compound & space group & system & method & lattice constant a [Å] & unit-cell parameter c [Å] & average of the 12 shortest interatomic distances from the doping site [Å] & volume change per atom [%] \\
\hline
Ir$_{3}$Ru & P6$_{3}$/mmc & point defect Co$_{Ru}$, 1 in 6 & DFT (r2SCAN) & 5.444 & 4.354 & 2.693 & -0.568 \\